- Zr4CN3 [#166]: r²SCAN volume 12.3 Å³/atom
- MoFe2Al [Fm-3m]: MS2 (remark: not the ground state) volume 12.2 Å³/atom